Crystal; Space group; Theory; Result
K2BaO2; P-3m1; r²SCAN+rVV10; "bulk modulus 44 GPa; shear modulus 21 GPa; Young's modulus 54 GPa"
silicon dimer with bridging oxygen, capped with hydrogen on the left and OH on the right; -; GGA-PBE; "strain and crowding energy -0.09 eV per dimer; ionisation energy 4.59 eV"